DFT results

gaseous AsI2 (name: arsenic diiodide) was studied in ωB97X-D3(BJ), where its As-I distance (center to ligand) equals 2.489 Å and its I-As-I angle equals 101 degrees.